Calculated properties

At the optB88-vdW//rev-vdW-DF2 level, the dissociation of adsorbed (CH3)2NNH2 into adsorbed CH3N(CH2)NH2 and H on (CH3)3CN-precovered Mo(110) (2.9 (CH3)3CN per nm²) (periodic surface cell of 1.75 square nanometres) (remark: the same calculation in rev-vdW-DF2 missed its lab check on clean surfaces' barriers; the clean surface's cell may differ in width) shows a change in transition-state energy from the clean surface, with both energies relative to the gas of 1.14 eV.